DFT results

Compound	Symmetry	Theory	Remark	Result
(111) AuGa₂Zr surface	P4/mmm	r²SCAN	-	workfunction 4.25 eV
Na2Ni2C12O12·2H2O	P21/c	r²SCAN	the magnetic order is undecided	maximum atomic magnetic moment μ_max 1.68 μ_B; magnetisation μ0M 0.13 T; energy of the lowest non-ferromagnetic order relative to the ferromagnetic state 0.0 meV per magnetic atom